DFT results

Within r2SCAN meta-GGA, NiSbTe (P2₁/c, No. 14) is found to have a states at the Fermi level per eV per atom of its element (Ni 3d) of 0.67, a states at the Fermi level per eV per atom of its element (Sb 5s) of 0.097, a states at the Fermi level per eV per atom of its element (Sb 5p) of 0.38, a states at the Fermi level per eV per atom of its element (Te 5s) of 0.047 and a states at the Fermi level per eV per atom of its element (Te 5p) of 0.40.
TlCu₃Se₂ (C2/m, No. 12) was studied in r2SCAN+SOC, where its valence spin splitting equals 0.00 meV, its valence spin splitting coefficient α equals 0.00 eV Å, its conduction spin splitting equals 0.00 meV and its conduction spin splitting coefficient α equals 0.00 eV Å.
Within r2SCAN+rVV10, Rb₂SmPuTe₄ (P2/m, No. 10) is found to have an electron effective mass of 12.00 electron masses.
NiTiSnS3 (P21/m) was studied in r2SCAN meta-GGA, where its elastic constant (C46) equals 7.7 GPa.